Calculated properties

With hybrid DFT (HSE06), we obtain for the (11-1) surface of Cu2MgSiTe3S in Cm (ending in Te over Si, from the bulk band edges) an E_vac − E_CBM of 3.9 eV.

Calculations on Bi vacancy in KBiS2 in R-3m with r²SCAN+rVV10 with HSE06 band edges (remark: further charges may be stable) yield a transition level ε(+1/-3) measured from the VBM of 1.05 eV and a transition level ε(+1/-3) measured down from the CBM of 1.09 eV.

With DFT (r2SCAN), we obtain for the (010) surface of Ca2TaN3 in Cmc21 (ending in N over Ca2Ta) an out-of-plane displacement of outer nitrogen atoms (positive away from the slab centre) of 0.04 angstrom.

Calculations on Al_i diffusion in wurtzite zinc oxide (q=+3) with hybrid DFT (HSE06) (remark: In r2SCAN a form with the displaced host atom further from the guest, or the host further rearranged, lies up to 0.3 eV below the lowest compact form) yield a barrier to migration along the (0 0 1) plane of 1.65 eV.

Calculations on a tin-on-silver antisite in Ag2Se3Sn in Imm2 with r²SCAN+rVV10 with HSE06 band edges yield a transition level ε(+1/0) measured from the VBM of 0.05 eV and a transition level ε(+1/0) measured down from the CBM of 0.06 eV.

Calculations on a (110)-oriented surface of F2La2NiO3 in Cccm (terminated by a half-occupied layer of Ni over F, from the bulk band edges) with r²SCAN+U yield an E_vac − E_CBM of 1.4 eV.

Calculations on boron incorporated on the silicon sublattice in hexagonal tungsten disilicide with hybrid DFT (HSE06) yield a transition level ε(0/-1) measured from the VBM of 0.00 eV and a transition level ε(0/-1) measured down from the CBM of 0.44 eV.

Calculations on carbon incorporated on the antimony sublattice in Ba2Sb2Zn in Ibam (defect formation energy minimized over growth conditions) with r²SCAN+rVV10 with HSE06 band edges (remark: further charges may be stable) yield a formation energy (charge +1, Fermi level at VBM) of 3.56 eV and a formation energy (charge -1, Fermi level at VBM) of 4.24 eV.